First-principles data

AlRb$_3$F$_6$ (space group #12); DFT-r2SCAN; calculated minimum vertical gap between the valence and conduction bands 7.32 eV
B4TeSe5 (space group P1); r²SCAN+rVV10; net magnetic moment μ 0.0 Bohr magnetons per atom